Calculations on GaAlO3(0001) surface (R-3, No. 148) (8.9 Å film) with PBEsol yield an electron affinity of 3.1 eV.

Calculations on a sheet of Sb6Se2Te7 (C2/m) (1 layer) with rev-vdW-DF2 yield an electron affinity of 4.6 eV.

With HSE06, we obtain for NaCl-type strontia(110) surface (7.2 Å film) an electron affinity of 1.2 eV. As measured, SrO (Fm-3m) has an electron affinity of 1 eV.

With PBEsol+D3(BJ), we obtain for Ga2AlAsSb2(100) surface (Imm2, No. 44) (8.6 Å film) an electron affinity of 4.2 eV.

With PBEsol, we obtain for Nb2AsP(010) surface (Imm2, No. 44) (3.4 Å film) an electron affinity of 4.9 eV.

Calculations on a two-dimensional crystal of CrSBr (chromium sulfur bromide) (Pmmn, No. 59) (1 layer) with LDA yield an electron affinity of 5.6 eV.

Calculations on the (111) surface of cubic BaF2 (Fm-3m) (14.4 Å film) with HSE06@PBE yield an electron affinity of 0.9 eV.

Calculations on a two-dimensional crystal of BN (boron nitride) (P-6m2, No. 187) (1 layer) with rev-vdW-DF2 yield an electron affinity of 1.6 eV. When BN (cubic, F-43m) is measured, the electron affinity is -0.3 eV.

With PBEsol, we obtain for the (001) face of PtS2 (platinum(IV) sulfide) (Pnnm, No. 58) (3.7 Å film) an electron affinity of 4.0 eV.

With revPBE, we obtain for the (010) face of Ta2O5 (tantalum(V) oxide) (Pmmn, No. 59) (6.6 Å film) an electron affinity of 3.4 eV. Experimentally, Ta2O5 (phase not stated) has an electron affinity of 3.3 eV.

Calculations on the (010) surface of TiSiN2O (Cc) (8.7 Å film) with r2SCAN yield an electron affinity of 3.2 eV.

With PBEsol, we obtain for the (10-10) face of LaScO3 (lanthanum scandium oxide) (P63/mmc, No. 194) (12.9 Å film) an electron affinity of 2.4 eV.

Calculations on the (100) surface of rutile TiO2 (P42/mnm) (4.6 Å film) with r2SCAN yield an electron affinity of 4.7 eV. Experimentally, TiO2 (rutile, P42/mnm) has an electron affinity of 4 eV (single crystal, derived from Au barrier height, assuming effective mass 9 m0, Au Schottky barrier).

With rev-vdW-DF2, we obtain for a two-dimensional crystal of Sb3GaSeS3Te2 (Cm, No. 8) (2 layers) (remark: doubtful) an electron affinity of 5.8 eV.

Calculations on a two-dimensional crystal of SnF4 (tin tetrafluoride) (I4/mmm, No. 139) (3 layers) with rev-vdW-DF2 yield an electron affinity of 7.6 eV.

With RPBE, we obtain for zinc-blende SnGe(110) surface (11.0 Å film, hydrogen-capped) an electron affinity of 3.9 eV.